DFT results

When the Si-N bond-breaking reaction in wet etching of silicon nitride by aqueous H3PO4 plus H3O⁺ (cluster model Si(NH2)(OH)2-NHSiH3) (3 additional explicit water molecules, 1 M preassociated etchant, associative pathway) is calculated with ωB97M-V/SMD//B3LYP-D4 (remark: this method missed its lab check), the electronic energy of the post-reactive complex measured from the reactants at infinite separation is -158.1 kJ mol⁻¹.
We ran rev-vdW-DF2 on the band of the Si-O stretch of O bonded to Mo and Si (mixed with the Mo-O stretch of O bonded to Mo and Si; rock of CH3 bonded to C; one mode per cell) at the reacting site after the step O-MoCl4* + AlEt3 → O-MoEtCl3* + AlEt2Cl (earlier: MoCl5 binds at O-H and loses Cl as HCl) on α-cristobalite SiO2(101) with a single-silanol density of 4.9 nm⁻² (lateral cell size 1.6 nm²) (remark: not checked against measurements; the product may have lower forms) and found that its infrared intensity per cell for polarization perpendicular to the surface is 130 km/mol.